First-principles data

a rearranged form of bare β-Ga2O3(010), after replacing 10.2 O per nm² by 2 F each, 1.37 nm² cell by r²SCAN+rVV10 (remark: a rebuilt layer, which a real surface needn't reach; from a provisional projection) → bond-averaged F-Ga ICOHP for added F atoms with Ga coordination number 2 -4.54 eV, ⟨ICOBI⟩(F–Ga), added F, CN_Ga = 2 0.39